Calculations on an In atom (neighbours O at 2.16, 2.17, 2.18, 2.18 and 2.24 Å; nearest metal Ga at 2.87 Å; 2.14 Å from the defect) at an O vacancy (charge +1; the missing O was bonded to 3 In and 1 Ga; nearest metals In at 1.5 Å, In at 2.1 Å, In at 2.4 Å, Ga at 2.8 Å and In at 3.6 Å) in InGaZnO4 (amorphous, quench rate = 270 K/ps) with HSE06 on r²SCAN geometries (remark: not checked against measurements; a learned potential made the glass; this method's Ga and In couplings were 30 to 70% too small in two measured radicals; the isotropic part lacks core polarization; this form is never the stable one in HSE06) yield an isotropic hyperfine interaction with the indium-115 nucleus of 2098 MHz, an A_min(¹¹⁵In) (hyperfine principal value of smallest magnitude) of 2025 MHz, a ¹¹⁵In HFCC (intermediate-magnitude principal component) of 2035 MHz and an A_max(¹¹⁵In) (hyperfine principal value of largest magnitude) of 2234 MHz.